Relaxed structures from a DFT study of the step BH3(g) → BH2* + H* (at the two atoms of one dimer (bare Ge and bare Ge)) on clean Ge(001)-2×1

They can include metastable forms, forms that only their symmetry keeps from distorting, and reference structures, such as a clean host or a free molecule. Many lattices were held, and may come from another functional. Learned potentials proposed many of the starting structures, and made any amorphous part.

A slab (1 B, 112 Ge and 35 H atoms), relaxed in r2SCAN+rVV10 with the first 64 atoms held:
148
Lattice="16.001 0 0 0 16.001 0 0 0 21" pbc="T T F"
H 2 0.829 4.75
H 6 0.829 4.75
H 10.001 0.829 4.75
H 14.001 0.829 4.75
H 2 3.171 4.75
H 6 3.171 4.75
H 10.001 3.171 4.75
H 14.001 3.171 4.75
H 2 4.829 4.75
H 6 4.829 4.75
H 10.001 4.829 4.75
H 14.001 4.829 4.75
H 2 7.171 4.75
H 6 7.171 4.75
H 10.001 7.171 4.75
H 14.001 7.171 4.75
H 2 8.83 4.75
H 6 8.83 4.75
H 10.001 8.83 4.75
H 14.001 8.83 4.75
H 2 11.172 4.75
H 6 11.172 4.75
H 10.001 11.172 4.75
H 14.001 11.172 4.75
H 2 12.83 4.75
H 6 12.83 4.75
H 10.001 12.83 4.75
H 14.001 12.83 4.75
H 2 15.172 4.75
H 6 15.172 4.75
H 10.001 15.172 4.75
H 14.001 15.172 4.75
Ge 2 2 5.75
Ge 6 2 5.75
Ge 10.001 2 5.75
Ge 14.001 2 5.75
Ge 2 6 5.75
Ge 6 6 5.75
Ge 10.001 6 5.75
Ge 14.001 6 5.75
Ge 2 10.001 5.75
Ge 6 10.001 5.75
Ge 10.001 10.001 5.75
Ge 14.001 10.001 5.75
Ge 2 14.001 5.75
Ge 6 14.001 5.75
Ge 10.001 14.001 5.75
Ge 14.001 14.001 5.75
Ge 0 2 7.164
Ge 4 2 7.164
Ge 8.001 2 7.164
Ge 12.001 2 7.164
Ge 0 6 7.164
Ge 4 6 7.164
Ge 8.001 6 7.164
Ge 12.001 6 7.164
Ge 0 10.001 7.164
Ge 4 10.001 7.164
Ge 8.001 10.001 7.164
Ge 12.001 10.001 7.164
Ge 0 14.001 7.164
Ge 4 14.001 7.164
Ge 8.001 14.001 7.164
Ge 12.001 14.001 7.164
Ge 4.068 0 8.579
Ge 7.989 0 8.582
Ge 12.066 0 8.58
Ge 15.987 0 8.583
Ge 4.013 3.997 8.575
Ge 7.946 4.003 8.588
Ge 12.003 4.001 8.584
Ge 15.943 3.997 8.573
Ge 4.068 8 8.579
Ge 7.976 8.001 8.578
Ge 12.053 8 8.573
Ge 15.994 8.001 8.576
Ge 4.014 12.003 8.574
Ge 7.947 11.998 8.588
Ge 12.004 12 8.584
Ge 15.944 12.004 8.573
Ge 2.035 0.001 9.903
Ge 10.037 0.001 9.908
Ge 1.97 3.999 9.902
Ge 9.974 4.024 9.94
Ge 2.036 8.001 9.904
Ge 10.023 8.001 9.897
Ge 1.971 12.002 9.901
Ge 9.975 11.977 9.939
Ge 6.033 0 10.092
Ge 14.028 0 10.095
Ge 5.967 3.996 10.08
Ge 13.974 3.985 10.07
Ge 6.026 8.001 10.099
Ge 14.025 8.001 10.068
Ge 5.968 12.005 10.08
Ge 13.975 12.017 10.07
Ge 2 2.001 11.297
Ge 9.997 2.001 11.309
Ge 2.002 5.999 11.295
Ge 9.933 6.042 11.326
Ge 2.003 10.002 11.297
Ge 9.934 9.959 11.327
Ge 2 14.001 11.295
Ge 9.996 14 11.306
Ge 6.004 5.981 11.547
Ge 14.032 5.99 11.511
Ge 6.004 10.02 11.546
Ge 14.033 10.012 11.51
Ge 5.999 2.001 11.553
Ge 13.999 2.002 11.56
Ge 5.999 13.999 11.554
Ge 13.999 14 11.562
Ge 11.948 6.012 12.836
Ge 11.949 9.993 12.838
Ge 3.914 1.872 12.898
Ge 11.914 1.858 12.913
Ge 0.086 2.13 12.898
Ge 8.079 2.13 12.906
Ge 0.088 5.865 12.894
Ge 8.066 5.946 12.909
Ge 3.92 6.13 12.887
Ge 3.922 9.872 12.889
Ge 0.087 10.134 12.895
Ge 8.065 10.055 12.909
Ge 0.088 13.869 12.897
Ge 8.08 13.872 12.905
Ge 3.913 14.13 12.896
Ge 11.912 14.146 12.91
Ge 0.99 -0.001 13.686
Ge 8.98 0.001 13.698
Ge 3.013 4.005 13.685
Ge 10.942 3.952 13.712
Ge 0.986 8 13.677
Ge 3.013 11.997 13.685
Ge 10.941 12.052 13.712
Ge 11.372 8.002 14.116
Ge 8.237 8 14.223
Ge 3.383 0 14.519
Ge 11.379 0.001 14.539
Ge 0.616 3.998 14.522
Ge 8.562 4.033 14.498
Ge 3.384 8 14.51
Ge 0.617 12.001 14.522
Ge 8.561 11.968 14.499
H 7.054 8.001 15.229
B 9.964 7.999 15.525
H 9.899 6.955 16.114
H 9.896 9.042 16.117

A slab (1 B, 112 Ge and 35 H atoms), relaxed in rev-vdW-DF2 with the first 64 atoms held:
148
Lattice="16.001 0 0 0 16.001 0 0 0 21" pbc="T T F"
H 2 0.829 4.75
H 6 0.829 4.75
H 10.001 0.829 4.75
H 14.001 0.829 4.75
H 2 3.171 4.75
H 6 3.171 4.75
H 10.001 3.171 4.75
H 14.001 3.171 4.75
H 2 4.829 4.75
H 6 4.829 4.75
H 10.001 4.829 4.75
H 14.001 4.829 4.75
H 2 7.171 4.75
H 6 7.171 4.75
H 10.001 7.171 4.75
H 14.001 7.171 4.75
H 2 8.83 4.75
H 6 8.83 4.75
H 10.001 8.83 4.75
H 14.001 8.83 4.75
H 2 11.172 4.75
H 6 11.172 4.75
H 10.001 11.172 4.75
H 14.001 11.172 4.75
H 2 12.83 4.75
H 6 12.83 4.75
H 10.001 12.83 4.75
H 14.001 12.83 4.75
H 2 15.172 4.75
H 6 15.172 4.75
H 10.001 15.172 4.75
H 14.001 15.172 4.75
Ge 2 2 5.75
Ge 6 2 5.75
Ge 10.001 2 5.75
Ge 14.001 2 5.75
Ge 2 6 5.75
Ge 6 6 5.75
Ge 10.001 6 5.75
Ge 14.001 6 5.75
Ge 2 10.001 5.75
Ge 6 10.001 5.75
Ge 10.001 10.001 5.75
Ge 14.001 10.001 5.75
Ge 2 14.001 5.75
Ge 6 14.001 5.75
Ge 10.001 14.001 5.75
Ge 14.001 14.001 5.75
Ge 0 2 7.164
Ge 4 2 7.164
Ge 8.001 2 7.164
Ge 12.001 2 7.164
Ge 0 6 7.164
Ge 4 6 7.164
Ge 8.001 6 7.164
Ge 12.001 6 7.164
Ge 0 10.001 7.164
Ge 4 10.001 7.164
Ge 8.001 10.001 7.164
Ge 12.001 10.001 7.164
Ge 0 14.001 7.164
Ge 4 14.001 7.164
Ge 8.001 14.001 7.164
Ge 12.001 14.001 7.164
Ge 4.069 0 8.628
Ge 7.994 0.001 8.622
Ge 12.067 0 8.629
Ge 15.993 0.001 8.623
Ge 4.007 3.998 8.616
Ge 7.949 4.004 8.636
Ge 11.999 4 8.623
Ge 15.946 3.997 8.622
Ge -0.001 8.001 8.619
Ge 4.068 8 8.628
Ge 7.978 8.001 8.619
Ge 12.054 8 8.621
Ge 4.008 12.002 8.615
Ge 7.95 11.998 8.636
Ge 12 12 8.622
Ge 15.947 12.004 8.622
Ge 2.032 0.002 9.998
Ge 10.033 0 10.005
Ge 1.974 3.999 10.001
Ge 9.978 4.026 10.035
Ge 2.033 8.003 10.002
Ge 10.021 8.001 9.989
Ge 1.975 12.001 10
Ge 9.98 11.971 10.034
Ge 13.969 3.984 10.141
Ge 14.031 8.001 10.143
Ge 13.969 12.019 10.142
Ge 6.041 0 10.168
Ge 14.037 0 10.171
Ge 5.96 3.995 10.151
Ge 6.031 8 10.177
Ge 5.96 12.006 10.151
Ge 2.001 2 11.446
Ge 2.001 6 11.443
Ge 2.002 10.002 11.448
Ge 2 14.002 11.44
Ge 9.995 13.996 11.448
Ge 9.994 2.003 11.453
Ge 9.929 6.044 11.468
Ge 9.931 9.956 11.472
Ge 14.036 5.989 11.619
Ge 14.036 10.013 11.619
Ge 5.999 2.003 11.663
Ge 13.999 2.004 11.671
Ge 6.004 5.976 11.658
Ge 6.005 10.024 11.655
Ge 5.999 13.998 11.665
Ge 13.999 13.998 11.673
Ge 11.96 6.011 13.001
Ge 11.962 9.994 13.005
Ge 3.93 1.848 13.07
Ge 11.926 1.833 13.079
Ge 0.071 2.155 13.071
Ge 8.064 2.155 13.078
Ge 0.074 5.841 13.068
Ge 8.05 5.926 13.079
Ge 3.935 6.155 13.057
Ge 3.938 9.849 13.06
Ge 8.049 10.071 13.079
Ge 0.071 10.158 13.07
Ge 0.075 13.844 13.068
Ge 8.068 13.843 13.074
Ge 3.926 14.156 13.067
Ge 11.923 14.17 13.077
Ge 0.998 -0.001 13.875
Ge 8.991 -0.001 13.879
Ge 10.923 3.943 13.908
Ge 3.005 4.005 13.873
Ge 0.994 8 13.869
Ge 3.004 11.998 13.871
Ge 10.921 12.062 13.911
Ge 11.37 8.002 14.31
Ge 8.199 7.999 14.407
Ge 3.418 0 14.774
Ge 11.416 0.001 14.788
Ge 0.581 3.999 14.777
Ge 8.511 4.038 14.759
Ge 3.424 8.001 14.763
Ge 0.581 12.003 14.777
Ge 8.509 11.96 14.76
H 6.983 8 15.401
B 9.928 7.998 15.713
H 9.882 6.948 16.31
H 9.878 9.046 16.315

A slab (1 B, 112 Ge and 35 H atoms), relaxed in PBEsol with the first 64 atoms held:
148
Lattice="16.001 0 0 0 16.001 0 0 0 21" pbc="T T F"
H 2 0.829 4.75
H 6 0.829 4.75
H 10.001 0.829 4.75
H 14.001 0.829 4.75
H 2 3.171 4.75
H 6 3.171 4.75
H 10.001 3.171 4.75
H 14.001 3.171 4.75
H 2 4.829 4.75
H 6 4.829 4.75
H 10.001 4.829 4.75
H 14.001 4.829 4.75
H 2 7.171 4.75
H 6 7.171 4.75
H 10.001 7.171 4.75
H 14.001 7.171 4.75
H 2 8.83 4.75
H 6 8.83 4.75
H 10.001 8.83 4.75
H 14.001 8.83 4.75
H 2 11.172 4.75
H 6 11.172 4.75
H 10.001 11.172 4.75
H 14.001 11.172 4.75
H 2 12.83 4.75
H 6 12.83 4.75
H 10.001 12.83 4.75
H 14.001 12.83 4.75
H 2 15.172 4.75
H 6 15.172 4.75
H 10.001 15.172 4.75
H 14.001 15.172 4.75
Ge 2 2 5.75
Ge 6 2 5.75
Ge 10.001 2 5.75
Ge 14.001 2 5.75
Ge 2 6 5.75
Ge 6 6 5.75
Ge 10.001 6 5.75
Ge 14.001 6 5.75
Ge 2 10.001 5.75
Ge 6 10.001 5.75
Ge 10.001 10.001 5.75
Ge 14.001 10.001 5.75
Ge 2 14.001 5.75
Ge 6 14.001 5.75
Ge 10.001 14.001 5.75
Ge 14.001 14.001 5.75
Ge 0 2 7.164
Ge 4 2 7.164
Ge 8.001 2 7.164
Ge 12.001 2 7.164
Ge 0 6 7.164
Ge 4 6 7.164
Ge 8.001 6 7.164
Ge 12.001 6 7.164
Ge 0 10.001 7.164
Ge 4 10.001 7.164
Ge 8.001 10.001 7.164
Ge 12.001 10.001 7.164
Ge 0 14.001 7.164
Ge 4 14.001 7.164
Ge 8.001 14.001 7.164
Ge 12.001 14.001 7.164
Ge 4.071 0 8.593
Ge 7.993 0.001 8.593
Ge 12.072 0 8.593
Ge 15.99 0.001 8.595
Ge 4.012 3.997 8.586
Ge 7.947 4.004 8.604
Ge 12 4.001 8.598
Ge 15.943 3.997 8.587
Ge -0.001 8.001 8.588
Ge 4.072 8 8.593
Ge 7.975 8.001 8.589
Ge 12.057 8 8.586
Ge 4.012 12.003 8.586
Ge 7.948 11.997 8.603
Ge 12.001 12 8.597
Ge 15.943 12.004 8.587
Ge 2.036 0.002 9.931
Ge 10.038 0.001 9.934
Ge 1.971 3.999 9.931
Ge 2.038 8.002 9.934
Ge 10.023 8.002 9.921
Ge 1.972 12.002 9.931
Ge 9.974 4.027 9.974
Ge 9.975 11.972 9.973
Ge 6.038 -0.001 10.114
Ge 14.034 0 10.118
Ge 5.964 3.995 10.101
Ge 13.972 3.982 10.091
Ge 6.029 8 10.124
Ge 14.032 8.001 10.088
Ge 5.965 12.006 10.1
Ge 13.972 12.019 10.091
Ge 2.002 2.001 11.347
Ge 2.002 5.999 11.343
Ge 2.004 10.004 11.347
Ge 2.002 14.002 11.342
Ge 9.996 14.001 11.349
Ge 9.998 1.999 11.356
Ge 9.932 6.049 11.375
Ge 9.935 9.952 11.379
Ge 14.04 5.99 11.539
Ge 14.041 10.012 11.539
Ge 6 2 11.584
Ge 14 2.001 11.594
Ge 6.007 5.978 11.58
Ge 6.009 10.023 11.577
Ge 6 14 11.586
Ge 14.001 14 11.596
Ge 3.921 1.856 12.949
Ge 0.087 5.849 12.947
Ge 11.958 6.014 12.881
Ge 3.926 6.145 12.935
Ge 3.931 9.858 12.936
Ge 11.962 9.992 12.886
Ge 0.086 10.149 12.949
Ge 0.086 13.852 12.948
Ge 3.919 14.149 12.947
Ge 11.92 1.835 12.962
Ge 0.083 2.147 12.95
Ge 8.076 2.145 12.957
Ge 8.061 5.941 12.966
Ge 8.061 10.058 12.965
Ge 8.079 13.855 12.955
Ge 11.915 14.169 12.956
Ge 1.009 0 13.712
Ge 9.001 0 13.725
Ge 10.919 3.943 13.728
Ge 2.997 4.004 13.712
Ge 1.01 7.999 13.709
Ge 2.998 11.999 13.711
Ge 10.917 12.062 13.727
Ge 11.345 8.002 14.152
Ge 8.213 7.999 14.289
Ge 3.389 0.001 14.596
Ge 11.386 0 14.619
Ge 0.613 3.998 14.601
Ge 8.556 4.037 14.573
Ge 3.401 8.001 14.584
Ge 0.615 12.002 14.6
Ge 8.555 11.963 14.573
H 7.002 8.001 15.276
B 9.934 7.997 15.557
H 9.894 6.941 16.153
H 9.89 9.048 16.161
